First-principles data

O vacancy with 2 La in place of 2 Hf beside it near the interface of orthorhombic HfO2(100) on amorphous SiO2, in o-HfO2, 0.3 Å away from interface 1 | DFT-r2SCAN (remark: one site in one model; the same calculation in HSE06 missed its lab check) | transition level above valence band of orthorhombic HfO2 (0/-2) 3.98 eV